compound	space group	system	theory	remark	result	experiment
SrAl4O7	C2/c	Hf substituting for Al (site 2 of 2), 1 in 8	HSE06	-	computed widest DOS gap near the Fermi level E_F 3.663 eV; computed E_LUMO − E_HOMO 0.826 eV; M_tot per cell 1 Bohr magnetons; highest spin magnetic moment among all atomic sites 0.106 Bohr magnetons	SrAl4O7 (C2/c): optical gap 5.11 eV (powder, doped with 15% Dy3+, combustion synthesis, UV absorption)
3C-Ag	-	-	r2SCAN	doubtful	average DOS within approximately ±0.4 eV of the Fermi level 0.314 states/eV per atom	-